Calculated properties

Calculations on a CuInP2S6-type monolayer of CuInP2S6 at the transition state of uniform polarization reversal (the polar form is taken with its dipole pointing up, doped by two symmetric gates, carriers at 300 K, atoms held fixed) with PBEsol (remark: not checked against measurements) yield an electronic free energy relative to its polar form with 10×10¹³ holes per cm² of 44.33 meV per 10-atom cell, an electronic free energy relative to its polar form with 3×10¹³ holes per cm² of 158.93 meV per 10-atom cell, an electronic free energy relative to its polar form with 1×10¹³ holes per cm² of 197.45 meV per 10-atom cell, an electronic free energy relative to its polar form with no carriers of 217.54 meV per 10-atom cell, an electronic free energy relative to its polar form with 1×10¹³ electrons per cm² of 216.62 meV per 10-atom cell and an electronic free energy relative to its polar form with 3×10¹³ electrons per cm² of 212.11 meV per 10-atom cell.